Crystal & Case & Method & Remark & Vacuum level shift on adsorption [eV] \\
\hline
AlMe2Cl adsorbed on Si(111), with one OH on each top Si atom & molecular adsorbate, areal density 0.87 nm⁻² & r2SCAN+rVV10 & an idealized termination & 0.66 \\